First-principles data

| compound | symmetry | functional | result |
|---|---|---|---|
| SmMo2SbO9 | C2/c, No. 15 | r2SCAN meta-GGA | elastic stiffness constant C11 123 GPa; elastic stiffness constant C12 37.3 GPa; elastic stiffness constant C13 28.0 GPa; elastic stiffness constant C22 70.5 GPa; elastic stiffness constant C23 34.2 GPa; elastic stiffness constant C33 67.7 GPa |
| TaMnRuRh | F-43m, No. 216 | r2SCAN meta-GGA | elastic stiffness constant C11 349 GPa; elastic stiffness constant C12 173 GPa; elastic stiffness constant C44 123 GPa |